DFT results

We ran HSE06 on a two-dimensional (2D) nanosheet of Bi2SbGaTe6 and found that its electron affinity is 4.77 eV.
When Ni2Pd4AgBi in P4/mmm is calculated with r2SCAN, the longitudinal speed of sound in a polycrystal is 4.109 km/s, the transverse speed of sound in a polycrystal is 1.905 km/s and the elastic Debye temperature is 257.1 K.
When the (010) face of GaAl4P3As2 in Cm (film thickness 5.9 Å) is calculated with r2SCAN, the surface energy is 0.99 J/m².
We ran BEEF-vdW on TlAsTe2 in R3m and found that its hole mass (harmonic mean over directions) is 0.374 m_e.
When S substituting for Se (next to 3 Y) in La3Y2Se6 in C2/m (1 in 18) is calculated with rVV10 (remark: doubtful: it relaxed to a cell whose proportions differ from the given one's by over 8%), the substitution energy is -0.57 eV.
When a Ba_La center (13-fold site) in YLa4Mg3 in P4/mmm (on 1 of 16 sublattice sites) is calculated with BEEF-vdW, the density of states within about 0.4 eV of the Fermi level is 1.295 states/eV per atom.
We ran HSE06 on the (110) face of GaTi3O in Cmcm (film thickness 11.8 Å) (remark: doubtful: it includes the strain energy of another functional's geometry) and found that its surface energy is 2.10 J/m².
We ran HSE06 on the (11-20) face of CuLiNaF6 in P312 (film thickness 10.1 Å) and found that its magnetic moment is 0.22 μB per atom.
When the (100) face of Ba4As2O in I4mm (film thickness 5.1 Å) is calculated with SCAN+rVV10, the electron affinity is 1.36 eV.
We ran evGW0@r2SCAN on Zn substituting for B (4-fold site) in α-KB3H8 (8.33% Zn) and found that its theoretical widest gap near the Fermi level is 4.229 eV and its theoretical gap between filled and empty levels is 4.084 eV.
We ran PBEsol on the (010) face of Ga2Hf in Cmmm (film thickness 12.7 Å) and found that its density of states within about 0.2 eV of the Fermi level is 0.327 states/eV per atom.
When a Zr_Ti^0 center (site 2 of 3) in Ti3Zr5N8 in P2/m (relative to the pure elements, supercell of 32 atoms) is calculated with r2SCAN+D3(BJ)-ATM, the formation energy is -0.01 eV.
When Ni2Pt3Co3 in Immm is calculated with PBEsol+DMFT, the largest lasting moment of a d shell in the paramagnet is 1.303 μB, the largest instantaneous moment of a d shell is 1.794 μB and the mass enhancement of the quasiparticles is 2.730.
We ran LDA on Pd12WV2 in I4/m (remark: doubtful: it includes the strain energy of another functional's geometry) and found that its formation energy is -0.18 eV per atom.
When Ti2NbHfO8 in Cmmm is calculated with SevenNet-l3i5 (machine-learned potential), the lowest optical phonon at the zone centre (negative if imaginary) is 76.75 cm⁻¹.
When GaInCo4Y4 in C2 is calculated with vdW-DF-cx, the density of states within about 0.4 eV of the Fermi level is 0.881 states/eV per atom, the spin polarisation near the Fermi level is -8.04 % and the largest spin moment on one atom is 0.375 μB.
When the (110) face of CuPt4Co3 in P4/mmm (film thickness 7.6 Å) is calculated with PBEsol, the surface energy is 2.47 J/m².
When fcc La in Fm-3m is calculated with PBEsol, the Poisson's ratio (Hill average) is 0.189, the longitudinal speed of sound in a polycrystal is 2.885 km/s, the transverse speed of sound in a polycrystal is 1.786 km/s and the elastic Debye temperature is 181.4 K. When it is measured, the Poisson's ratio is 0.28 (fcc, polycrystal, derived from measured elastic moduli) and the Debye temperature is 140 K (β, calorimetric). When La (hexagonal, P63/mmc) is measured, the longitudinal speed of sound is 2770 m/s (293 K). When La (α, P63/mmc) is measured, the transverse speed of sound is 1540 m/s.
When the (100) face of PbSr2Ge2 in Cmmm (film thickness 6.0 Å) is calculated with r2SCAN, the work function is 3.34 eV.
We ran PBEsol on BiLa2S in R-3m and found that its lowest optical phonon at the zone centre (negative if imaginary) is 95.84 cm⁻¹.
When the (110) surface of IrGe2 in Fm-3m (4.2 Å film) is calculated with HSE06 (remark: doubtful), the work function is 4.75 eV.
When a V_S^0 center (site 4 of 5) in Zn6S5Se in Pm (relative to the pure elements, supercell of 24 atoms) is calculated with HSE06, the formation energy is 4.08 eV.
When Ti5Co3Al2 in P4/mmm is calculated with r2SCAN (remark: doubtful: two programs disagree under PBEsol), the density of states within about 0.2 eV of the Fermi level is 0.681 states/eV per atom.
When a Ta_Mo^0 center (8-fold site) in Mo4WTa3 in P4/mmm (32-atom supercell) is calculated with r2SCAN, the mean outward shift of the defect site's first shell of neighbours is 0.029 Å and the largest shift of a host atom is 0.029 Å.
We ran r2SCAN on an As_Si center in Au3RbSi in R3 (on 1 of 7 sublattice sites) and found that its lattice constant a is 6.805 Å, its lattice constant c is 8.819 Å, its mean distance from the doped site to its 6 nearest neighbours is 2.633 Å and its change in volume per atom is 0.596 %.
When a Li_V center in D022 vanadium trialuminide (on 1 of 9 sublattice sites) is calculated with PBEsol, the substitution energy is 1.22 eV.
When Hf2ZrTiS8 in Pm is calculated with vdW-DF2, the hole mass (harmonic mean over directions) is 0.331 m_e.
When a sheet of Ta2WMo2S10 in Cm (2 layers) is calculated with r2SCAN, the density of states within about 0.2 eV of the Fermi level is 0.321 states/eV per atom.
We ran HSE06 on a V_O^0 center (site 2 of 6) in TiZrGe4O12 in C2 (36-atom supercell) and found that its theoretical widest gap near the Fermi level is 3.502 eV and its theoretical gap between filled and empty levels is 3.502 eV.
We ran HSE06 on cation-ordered rock salt trilithium niobate (remark: doubtful: it includes the strain energy of another functional's geometry) and found that its formation energy is -2.55 eV per atom.
When the (0001) face of AuNi3Sb8 in R-3 (film thickness 7.3 Å) is calculated with PBEsol, the work function is 4.55 eV.
We ran v2-sregTM on a V_As^0 center in SnPd2SrAs in P4/nmm (30-atom supercell) and found that its density of states within about 0.4 eV of the Fermi level is 0.484 states/eV per atom.